Simulation summary

r²SCAN gives Si,Ce-codoped polar orthorhombic Hf₀.₅Zr₀.₅O₂ (Pca2₁) with 3.12% Si and 3.12% Ce on the cation sites (stress-free, one quasi-random Hf15Zr15SiCeO64 cell) (remark: not checked against measurements) an arithmetic mean of the Voigt and Reuss bulk moduli of 207 GPa and a shear modulus (Voigt–Reuss–Hill average) of 105 GPa. r2SCAN+rVV10 predicts that Hf₀.₇₅Zr₀.₂₅O₂ in the tetragonal P42/nmc phase with 3.12% silicon substitution on the cation sublattice (stress-free, one quasi-random Hf23Zr8SiO64 cell) (remark: not checked against measurements; the tetragonal cell is distorted, and is tetragonal only on average; the atoms moved further after the cell was relaxed, which leaves some stress) has an arithmetic mean of the Voigt and Reuss bulk moduli of 196 GPa and a shear modulus (Voigt–Reuss–Hill average) of 57 GPa. GGA-PBEsol predicts that polar o-HfO₂ co-doped with cation-site Y (3.12%) and anion-site H (1.56%) (stress-free, one quasi-random Hf31YO63H cell) (remark: not checked against measurements) has an arithmetic mean of the Voigt and Reuss bulk moduli of 218 GPa and a shear modulus (Voigt–Reuss–Hill average) of 110 GPa. r2SCAN+rVV10 gives Eu-doped monoclinic HfO₂ (P21/c) with Eu on 18.8% of cation sites and charge-compensating vacancies on 4.69% of O sites (stress-free, one quasi-random Hf26Eu6O61 cell) (remark: not checked against measurements) an arithmetic mean of the Voigt and Reuss bulk moduli of 186 GPa and a shear modulus (Voigt–Reuss–Hill average) of 86 GPa. LDA gives Ca,W-codoped polar orthorhombic HfO₂ (Pca2₁) with 3.12% Ca and 3.12% W on the cation sites (stress-free, one quasi-random Hf30CaWO64 cell) (remark: not checked against measurements) an arithmetic mean of the Voigt and Reuss bulk moduli of 228 GPa and a shear modulus (Voigt–Reuss–Hill average) of 115 GPa. r²SCAN predicts that Pca2₁ HfO₂ with 12.5% Ho on cation sites, compensated by vacancies on 3.12% of O sites (stress-free, one quasi-random Hf28Ho4O62 cell) (remark: not checked against measurements) has an arithmetic mean of the Voigt and Reuss bulk moduli of 207 GPa and a shear modulus (Voigt–Reuss–Hill average) of 94 GPa. r2SCAN+rVV10 predicts that La,Si-codoped m-HfO₂ (P21/c), 12.5% La and 6.25% Si per cation site, compensating V_O on 3.12% of O sites (stress-free, one quasi-random Hf26La4Si2O62 cell) (remark: not checked against measurements; a more distorted form of the stress-free monoclinic phase is lower) has an arithmetic mean of the Voigt and Reuss bulk moduli of 162 GPa and a shear modulus (Voigt–Reuss–Hill average) of 75 GPa. r²SCAN predicts that Mg,Nb-codoped polar orthorhombic HfO₂ (Pca2₁) with 6.25% Mg and 12.5% Nb on the cation sites (stress-free, one quasi-random Hf26Nb4Mg2O64 cell) (remark: not checked against measurements) has an arithmetic mean of the Voigt and Reuss bulk moduli of 194 GPa and a shear modulus (Voigt–Reuss–Hill average) of 107 GPa.